Q: What does HSE06 on r2SCAN geometries give for a Ga atom (bonded to 4 O; 3.24 Å from the defect) at an O vacancy holding two H (charge +2; as one H on metal and a hydroxyl; the missing O was bonded to 2 In and 2 Ga; nearest metals Ga at 1.8 Å, In at 2.0 Å, Ga at 2.4 Å, In at 2.6 Å and In at 3.7 Å) in InGaZnO₄ quenched into the amorphous state at 270 K ps⁻¹ (remark: such values missed their lab check; a learned potential made the glass)?
A: The ⁷¹Ga quadrupole coupling C_Q (eQV_zz/h) is -11.8 MHz.

Q: What does r2SCAN+rVV10 give for a surface Si atom (bonded to 3 O, and to O of the adsorbate; 3.3 Å below the adsorbate-free surface's top heavy atom) beside reacted acetone (inserted into a surface Si-O bond) on non-crystalline SiO₂ carrying 4.1 fluorine atoms per nm² of surface (coverage 0.69 per nm²) (remark: one small patch, and a learned potential made the glass; the surface is metastable, as it has a lower form; other products may be lower)?
A: The shortest Si–O bond length is 1.62 Å, the length of the longest silicon–oxygen bond is 1.63 Å and the length of the Si-O bond to the adsorbed species is 1.61 Å.

Q: What does transition-state theory on optB88-vdW//r2SCAN+rVV10 give for the reaction O-H* + SiH4 → O-SiH3* + H2 on amorphous HfO2 with 6.7 OH per nm² (1.19 nm² cell, gas at 10 Pa) (remark: not checked against measurements; one patch of a glass that a learned potential made)?
A: The Arrhenius activation energy for desorption of the gaseous product at 250 °C is 0.01 eV and the log10 k in s⁻¹ for the product desorption step at 250 °C is 12.6.

Task: estimate the ωB97M-V with measured sublimation enthalpies result for the reaction 1/2 [RuCl2(CO)3]2(g) + HCOOH(g) → Ru(s) + CO2(g) + 3 CO(g) + 2 HCl(g) (remark: this method missed its lab check).
Answer: reaction enthalpy at 298 K 1.67 eV

Q: What does r2SCAN+rVV10 give for SiCl₄ on bare Si(111)-(2×2) featuring adatoms and rest atoms (coverage 0.65 per nm², intact) (remark: this method missed its lab check; at best metastable, as a reacted form is lower in r2SCAN+rVV10)?
A: The electronic adsorption energy ΔE_ads, exothermic negative is -0.48 eV.

Task: estimate the PBEsol (partly with r2SCAN force constants) + T-matrix and Boltzmann transport result for a substitutional phosphorus impurity at the aluminum site in alpha-Al₂O₃ (charge +2, no free-carrier scattering, 1e20 defects/cm³, averaged over directions) (remark: the same calculation in r2SCAN missed its lab check on dopants that give free carriers; the defect's scattering is probably a little low).
Answer: κL at 200 K 59.6 W/m-K, κL at 400 K 23.1 W/m-K and κL at 600 K 15.1 W/m-K

Q: What does RPBE//rev-vdW-DF2 give for decomposition of adsorbed CCCH₂CH(O)CC to adsorbed CCCH₂CHO and adsorbed C2 on the W(110) surface (remark: the barrier may be too low, as DFT didn't follow the whole path)?
A: The ETS − EIS, with the adsorbed reactant as initial state is 0.56 eV.

Task: estimate the RPBE//r2SCAN+rVV10 result for the reaction HfCp2Cl2 → Hf(C5H5)2Cl* + Cl* (HfCp2Cl2 = dichlorobis(cyclopentadienyl)hafnium) on bare Cu(111) (0.88 nm² cell) (remark: not checked against measurements).
Answer: reaction energy from the separated reactants to the adsorbed products 1.66 eV

Task: estimate the r2SCAN result for Mn at the Σ11 (113)[11̄0] STGB in bcc Mo (one solute atom per 0.99 nm²) (remark: this method missed its lab check).
Answer: lowest segregation energy, referenced to a substitutional site in bulk Mo (negative values favour segregation) -0.69 eV